- Ga3 La1 Ni1 [I-4m2]: DFT (r2SCAN) wavelength at the reflectance minimum 630 nm, R at the reflectance dip 47 %
- Ac1 Pd1 Sb1 [P6₃/mmc]: r2SCAN+rVV10 wavelength at the reflectance minimum 450 nm, R at the reflectance dip 35 %